DFT results

Y7Ru2Rh4Cl2 (No. 139) by r2SCAN+rVV10 => formation enthalpy -0.99 eV atom⁻¹